Computed values

Ag₄BaIn₄ in P4₂/nmc / r2SCAN / permittivity at 633 nm (ε1) -14 / permittivity at 633 nm (ε2) 20
H₂O₅Pa₂Rb₃ in I4/mmm / r2SCAN / permittivity at 633 nm (ε1) 3.7 / permittivity at 633 nm (ε2) 0.03
CGe₂Mo₂Sc₂ in C2/m / r2SCAN / permittivity at 633 nm (ε1) 9.1 / permittivity at 633 nm (ε2) 20
AgSi₄Sr₂Zn₃ in P4̄m2 / r2SCAN / permittivity at 633 nm (ε1) 6.2 / permittivity at 633 nm (ε2) 15
AlGeTi in Cmcm / r2SCAN / permittivity at 633 nm (ε1) 9.3 / permittivity at 633 nm (ε2) 26
SSeTa in P3m1 / r2SCAN+rVV10 / permittivity at 633 nm (ε1) -1.7 / permittivity at 633 nm (ε2) 5.5
LaIrSn3 in Pmn21 / r2SCAN / permittivity at 633 nm (ε1) 6.5 / permittivity at 633 nm (ε2) 21
V6CN3 in R3 / r2SCAN / permittivity at 633 nm (ε1) -3.4 / permittivity at 633 nm (ε2) 25